First-principles data

Ga₂PAs (No. 31), +2% (001) biaxial strain
functional: r²SCAN
electron effective mass m*: 0.08 mₑ

GaAl₄P₅ (No. 44), uniaxial strain ε = +0.5% along [010]
functional: LAK
remark: doubtful
electron effective mass m*: 0.36 mₑ

wurtzite SnC (P63mc)
functional: GLLB-SC
electron effective mass m*: 0.08 mₑ

Al₄Sb₃As (No. 215)
functional: mBJ
electron effective mass m*: 0.21 mₑ